DFT results

cubic InSb (110)/cubic LaAlO3 (110) stack
functional: r2SCAN+rVV10
W_sep: 0.626 J/m²
shortest film–substrate distance: 2.06 Å
interface dipole barrier: 0.392 eV

cubic La (111)/cubic TiC (100) stack
functional: r2SCAN+rVV10
W_sep: 2.44 J/m²
shortest film–substrate distance: 2.56 Å
work function of La minus that of TiC: -1.27 eV

cubic YMg (100)/hexagonal InGaO3 (0001) stack
functional: r2SCAN+rVV10
remark: this method failed a lab check: work of separation
W_sep: 4.92 J/m²

orthorhombic Si2CN4 (100)/anti-Ruddlesden–Popper Ca4Bi2O (001) stack
functional: r2SCAN+rVV10
W_sep: 0.889 J/m²
shortest film–substrate distance: 2.28 Å
interface dipole barrier: 1.34 eV

Pnma Cd2GeAs4(100) on P-3m1 MgI2(0001)
functional: r2SCAN+rVV10
W_sep: 0.222 J/m²
shortest film–substrate distance: 3.74 Å
interface dipole barrier: 0.308 eV

fcc Ag (111)/orthorhombic CaH2 (100) stack
functional: r2SCAN+rVV10
remark: this method failed a lab check: work of separation
W_sep: 0.986 J/m²

Pnma YFeO3(001) on Pnma LaGaO3(100)
functional: r2SCAN+rVV10
W_sep: 3.04 J/m²
shortest film–substrate distance: 1.98 Å
interface dipole barrier: 0.0515 eV

film of Cu (001) on GeO2 (110) (rutile type)
functional: r2SCAN+rVV10
remark: this method failed a lab check: a work of adhesion's change between two substrates
W_sep: 1.54 J/m²
adhesion energy W_ad (capped at twice the metal's surface energy): 1.54 J/m²
Young contact angle θ_Y: 104 °